First-principles data

densified a-SiO₂, one CO2 molecule, transition-state structure in the ring of 9 Si and 9 O forming one cell's limiting constriction, whose centre lies 1.95 Å from the nearest atom of the undistorted network, shortest contact 2.35 Å from guest C to host O
functional: r²SCAN+rVV10
remark: the glass is a bond-switching model
sum of the net Bader charges of the molecule's atoms: -0.05 e
maximum bond length in the molecule: 1.169 angstrom
maximum displacement d_max of any glass atom: 0.61 angstrom
ΔE_strain of the amorphous host: 0.69 eV